Calculated properties

With ωB97M-V//ωB97X-D3(BJ), we obtain for the gas-phase dissociation Zr(NH2)(NMe2)⁺ → Zr(NMe2)⁺ (rearranged) + NH2 (remark: not checked against measurements) a ΔE of dissociation at 0 K of 4.33 eV.
Calculations on the gas-phase dissociation ZnEt2(AsH3)⁻ → ZnEt(AsH3)⁻ (as loosely held pieces) + C2H5 with ωB97M-V//ωB97X-D3(BJ) (remark: not checked against measurements; the ion is at best metastable) yield a ΔE of dissociation at 0 K of 1.69 eV.